First-principles data

rSCAN gives Al2ScYO6 (space group R3) (remark: doubtful: it includes the strain energy of another functional's geometry) an energy of mixing from ScAlO3 and YAlO3 in the R32 structure of -17.22 meV/atom.